1. monoclinic Pb$_{3}$SnTe$_{4}$ [C2/m]: r2SCAN smallest first-neighbour distance of tellurium 3.203 angstrom, maximum distance from Te to its first-shell neighbors 3.276 angstrom
2. monoclinic Li$_{2}$CdTe$_{2}$ [P2$_{1}$/m]: r2SCAN smallest first-neighbour distance of tellurium 2.778 angstrom, maximum distance from Te to its first-shell neighbors 3.557 angstrom
3. monoclinic Cu$_{2}$CdSiSe$_{2}$Te$_{2}$ [C2]: HSE06 smallest first-neighbour distance of tellurium 2.524 angstrom, maximum distance from Te to its first-shell neighbors 2.830 angstrom
4. ZrNbSe3Te [Pm]: r²SCAN+rVV10 smallest first-neighbour distance of tellurium 2.814 angstrom, maximum distance from Te to its first-shell neighbors 2.891 angstrom